[PBEsol] Cu₂S₂Se₂TiZn (space group C2): calculated electronic band gap = 0.53 eV
[HSEsol+SOC] Mo₃Si₂W₃ (space group R32), +2% biaxial strain parallel to (0001): calculated electronic band gap = 0.00 eV